Calculated properties

Compound	Space group	Functional	Computed difference between the direct and fundamental band gaps (G0W0+SOC) [eV]
perovskite-type TaRbO₃	-	G0W0@r2SCAN (with r2SCAN's spin-orbit coupling added)	0.49
MgZnO2	Pna21	G0W0@r2SCAN (with r2SCAN's spin-orbit coupling added)	0.00